formula	symmetry	system	method	remark	result
monoclinic In$_6$Ag$_6$Ca	C2/m	-	SOGGA	-	density of states within about 0.4 eV of the Fermi energy 0.346 states/eV per atom
In2GaBSb4	Pmm2	Pb substituting for In, 1 in 8	HSE06	-	density of states within about 0.4 eV of the Fermi energy 0.146 states/eV per atom
tetragonal AgPdCa$_4$	P4/mcc	-	LDA	-	density of states within about 0.4 eV of the Fermi energy 0.704 states/eV per atom
ReWSe$_4$	-	freestanding sheet	SCAN	-	density of states within about 0.4 eV of the Fermi energy 0.363 states/eV per atom
orthorhombic Al$_2$Pt$_3$Ni$_3$	Fmmm	-	r²SCAN	-	mass per unit volume 13.01 g/cm³; average nearest-neighbor distance 2.605 angstrom; length of lattice vector a 7.152 angstrom; unit cell dimension b 7.577 angstrom; unit cell dimension c 7.680 angstrom; average distance from Ni to its 12 nearest neighbors 2.642 angstrom
(10-10)-oriented hexagonal In$_3$AuCa$_3$Ge$_2$ surface	P-62m	thickness t = 19.0 Å	r2SCAN+SOC	doubtful: it includes the strain energy of another functional's geometry	specific surface energy 0.85 J m⁻²
(010)-oriented monoclinic Al$_6$Cu$_2$AgNi surface	Cm	thickness t = 6.2 Å	GGA-PBEsol	-	specific surface energy 1.27 J m⁻²
(100)-oriented tetragonal Pb$_2$AcNaS$_4$ surface	I4/mmm	thickness t = 5.9 Å	HSE06	-	calculated energy band gap 2.69 eV
(100)-oriented orthorhombic ZnMgTe$_2$ surface	Pnma	thickness t = 11.2 Å	N12-SX	-	ionization energy 5.85 eV
(100)-oriented tetragonal RhIrLaAs$_2$ surface	P4/nmm	thickness t = 6.5 Å	HISS	-	calculated energy band gap 0.00 eV
TaRhCu4	F-43m	neutral Rh vacancy, 24-atom cell, from the pure elements	HSE06	doubtful: it includes the strain energy of another functional's geometry	defect formation enthalpy ΔH$_f$ 4.07 eV
(100)-oriented tetragonal AgRaSF surface	P4/nmm	thickness t = 6.4 Å	HSE06	-	specific surface energy 0.56 J m⁻²
hexagonal GaPdLa	P-62m	-	LDA	-	density of states within about 0.4 eV of the Fermi energy 0.629 states/eV per atom
ScAu2Zn	Fm-3m	-	r2SCAN+D3(BJ)-ATM	-	calculated energy band gap 0.00 eV
triclinic InZn$_{11}$Ru$_2$	P1	closely spaced dopants	OFR2	doubtful: it includes the strain energy of another functional's geometry	binding energy E$_b$ of the defect pair (negative for attraction) 0.058 eV
(100)-oriented orthorhombic PtIr$_5$ surface	Cmmm	thickness t = 5.8 Å	HSE06	-	calculated energy band gap 0.00 eV
rhombohedral GaMg$_2$	R32	-	AM05	-	density of states within about 0.2 eV of the Fermi energy 0.354 states/eV per atom
(010)-oriented orthorhombic Ge$_3$Si surface	Pmc2$_1$	6.9 Å thick hydrogen-passivated film	r²SCAN	-	ionization energy 4.61 eV
(110)-oriented orthorhombic NiCoGeSi surface	Pmm2	thickness t = 8.9 Å	GGA-PBEsol	-	work function Φ 4.85 eV
tetragonal Co$_4$Ca$_4$B$_3$C	I4mm	-	r²SCAN	-	volume per atom 16.7 Å³ per atom
(001)-oriented FeB-type zirconium monogermanide surface	-	thickness t = 13.4 Å	LDA	-	work function Φ 4.09 eV
(11-20)-oriented rhombohedral Zn$_3$Rh$_4$Mg surface	R-3m	thickness t = 6.4 Å	r²SCAN	-	work function Φ 4.68 eV
Ca2Pd6Sn	P-3	neutral Ca-on-Pd antisite, 27-atom cell, from the pure elements	r2SCAN+D3(BJ)-ATM	-	defect formation enthalpy ΔH$_f$ 0.17 eV
Sc4AsSe4	I4/m	-	GGA-PBEsol	without LO-TO splitting	ω$_{max}$(Γ) 256 cm⁻¹
tetragonal Cu$_2$SrSiS$_4$	I-42m	germanium incorporated on the silicon sublattice, 1 out of 4	r²SCAN	-	length of lattice vector a 6.222 angstrom; unit cell dimension c 8.228 angstrom; mean dopant-site bond length (CN = 4) 2.212 angstrom; change in cell volume per atom 0.867 %
(110)-oriented tetragonal Pd$_4$Fe surface	I4/m	thickness t = 4.3 Å	optPBE-vdW	-	work function Φ 5.05 eV
ScZn2Ge	P4/mmm	neutral Ge vacancy, 32-atom cell, from the pure elements	r²SCAN	doubtful	defect formation enthalpy ΔH$_f$ 1.87 eV
tetragonal Au$_3$Pd$_{12}$Mo	P4/mmm	nickel incorporated on the gold sublattice (site 2 of 2), 1 out of 6	r²SCAN	-	density of states within about 0.4 eV of the Fermi energy 0.991 states/eV per atom; spin polarization near the Fermi level -12.41 %; largest single-site spin moment (m$_{max}$) 1.290 μB
cubic Ag$_7$Pt	Fm-3m	neutral nitrogen at an interstitial site, supercell of 32 atoms	GGA-PBEsol	-	density of states within about 0.4 eV of the Fermi energy 0.280 states/eV per atom
(110)-oriented orthorhombic SnCu$_2$MgSe$_4$ surface	Pmn2$_1$	thickness t = 10.6 Å	PET-OMat-S (machine-learned potential)	-	specific surface energy 0.22 J m⁻²
rhombohedral Cd$_3$BeS$_2$Te$_2$	R3m	-	r2SCAN+D4	-	electron effective mass 0.15 m₀
trigonal Mn$_2$SrF$_6$	P-31m	-	optB88-vdW	-	largest single-site spin moment (m$_{max}$) 4.602 μB